{"formula": "m-zirconia", "case": "Ag-for-Zr substitution, charge 0, spin 1/2, about C1 symmetry, nucleus: Ag with 4 O at 1.94 to 2.01 Å, part of the defect, 3.02 Å from the atom with the most spin", "xc": "DFT-HSE06", "remark": "transition-metal guests' couplings missed their lab check; a lower, rearranged state exists", "Fermi contact term a for ¹⁰⁷Ag [MHz]": 2.32, "anisotropic ¹⁰⁷Ag hyperfine constant b (A_∥ = a + 2b) [MHz]": -0.44}
{"formula": "wurtzite zinc oxide", "case": "Ag-N pair (Ag_Zn–N_O), charge -1, spin 1/2, about C3v symmetry, nucleus: Ag with 1 N at 2.14 Å and 3 O at 2.25 to 2.26 Å, part of the defect, 2.14 Å from the atom with the most spin", "xc": "r2SCAN on HSE06 geometries", "remark": "transition-metal guests' couplings missed their lab check; the orbital term is left out, and may be large", "Fermi contact term a for ¹⁰⁷Ag [MHz]": -20.8, "anisotropic ¹⁰⁷Ag hyperfine constant b (A_∥ = a + 2b) [MHz]": -25.2}
{"formula": "2H-aluminum nitride", "case": "Ag-for-Al substitution, charge -1, spin 1/2, about C3v symmetry, nucleus: Ag with 4 N at 2.14 to 2.18 Å, part of the defect, 2.14 Å from the atom with the most spin", "xc": "r2SCAN on HSE06 geometries", "remark": "transition-metal guests' couplings missed their lab check; the orbital term is left out, and may be large", "Fermi contact term a for ¹⁰⁷Ag [MHz]": 62.7, "anisotropic ¹⁰⁷Ag hyperfine constant b (A_∥ = a + 2b) [MHz]": -25.7}
{"formula": "baddeleyite-type hafnium oxide", "case": "Ag-for-Hf substitution, charge 0, spin 1/2, about C1 symmetry, nucleus: Ag with 4 O at 1.94 to 2.01 Å, part of the defect, 3.0 Å from the atom with the most spin", "xc": "r2SCAN on HSE06 geometries", "remark": "transition-metal guests' couplings missed their lab check", "Fermi contact term a for ¹⁰⁷Ag [MHz]": 1.01, "anisotropic ¹⁰⁷Ag hyperfine constant b (A_∥ = a + 2b) [MHz]": -0.52}